Simulation summary

According to harmonic transition-state theory on r²SCAN+rVV10//rev-vdW-DF2, the reaction AlH(dmap)* → AlH* + dmap* on Al-terminated θ-CuAl2(001) (dmap: 1-dimethylamino-2-propoxide) (remark: the same calculation in rev-vdW-DF2 missed its lab check on barriers; DFT didn't follow the whole path) has a log10(k_1/s⁻¹), forward step, T = 200 °C of -2.7, a log10(k_1/s⁻¹), forward step, T = 300 °C of 0.0, a log10(k_1/s⁻¹), forward step, T = 400 °C of 1.9 and a base-10 logarithm of the per-site reverse rate constant in s⁻¹ at 300 °C and unit coverages of 0.7.
According to harmonic transition-state theory on optB88-vdW//rev-vdW-DF2, the surface reaction CCHCHCCC_ads → CCHCHC_ads + C2_ads at the Al/Ir-terminated (110) surface of IrAl (remark: the same calculation in rev-vdW-DF2 missed its lab check on barriers) has a log10(k_1/s⁻¹), forward step, T = 200 °C of -5.8, a log10(k_1/s⁻¹), forward step, T = 300 °C of -2.5, a log10(k_1/s⁻¹), forward step, T = 400 °C of -0.2 and a base-10 logarithm of the per-site reverse rate constant in s⁻¹ at 300 °C and unit coverages of -0.5.
At the harmonic transition-state theory on r²SCAN+rVV10//rev-vdW-DF2 level, the reaction CH3CH2CH3* → CH3CHCH3* + H* on Ni/Si-terminated NiSi(111) (remark: the same calculation in rev-vdW-DF2 missed its lab check on barriers) shows a log10(k_1/s⁻¹), forward step, T = 200 °C of 2.5, a log10(k_1/s⁻¹), forward step, T = 300 °C of 4.1, a log10(k_1/s⁻¹), forward step, T = 400 °C of 5.3, a base-10 logarithm of the per-site reverse rate constant in s⁻¹ at 300 °C and unit coverages of -4.6 and a reactive sticking coefficient at 300 °C (log10) of -8.0.
According to harmonic transition-state theory on RPBE//rev-vdW-DF2, splitting of chemisorbed W(OH)F4 into adsorbed WOF4 and a hydrogen adatom on Si-terminated WSi2(112) with the tetragonal structure has a log10(k_1/s⁻¹), forward step, T = 200 °C of 0.6, a log10(k_1/s⁻¹), forward step, T = 300 °C of 2.9 and a log10(k_1/s⁻¹), forward step, T = 400 °C of 4.5.